DFT results

| Compound | Case | Theory | Interatomic distance R(Ir-Cl) for the bond cleaved during the reaction [Å] | Mayer bond order of the Ir–Cl bond broken in the reaction | Interatomic distance R(H-O) for the bond cleaved during the reaction [Å] | Mayer bond order of the H–O bond broken in the reaction | Iridium–oxygen distance for the bond that the reaction forms [Å] | MBO of the Ir–O bond that forms in the reaction |
|---|---|---|---|---|---|---|---|---|
| IrCl3···CH3CH(CH3)OH reactant complex on the gas-phase protonolysis pathway to Ir(CH3CH(CH3)O)Cl2 + HCl | spin multiplicity 3 | ωB97X-D3(BJ) | 2.26 | 0.91 | 0.97 | 0.92 | 2.07 | 0.43 |